First-principles data

Compound, Case, Method, Remark, Result
RuO3(a) → RuO2(a) + O(a) on the Ru(0001) surface with a preadsorbed oxygen density of 9.8 atoms/nm², 1.02 nm² cell, harmonic transition-state theory on optB88-vdW//rev-vdW-DF2, the same calculation in rev-vdW-DF2 missed its lab check on clean surfaces' barriers, "log10 of the forward rate constant in s⁻¹ (200 °C) 8.6; log10 of the forward rate constant in s⁻¹ (300 °C) 9.4; log10 of the forward rate constant in s⁻¹ (400 °C) 10.0; log10 of the backward rate constant in s⁻¹ (300 °C, per site at unit coverages) 6.9"
elementary step MoO2F2* + * → MoO2F* + F* on Mo(321), -, harmonic transition-state theory on rev-vdW-DF2, this method missed its lab check on barriers; it probably has a faster way to split, "log10 of the forward rate constant in s⁻¹ (200 °C) 8.7; log10 of the forward rate constant in s⁻¹ (300 °C) 9.5; log10 of the forward rate constant in s⁻¹ (400 °C) 10.0; log10 of the backward rate constant in s⁻¹ (300 °C, per site at unit coverages) 3.1; log10 of the reaction probability per collision from the gas (300 °C) 0.0"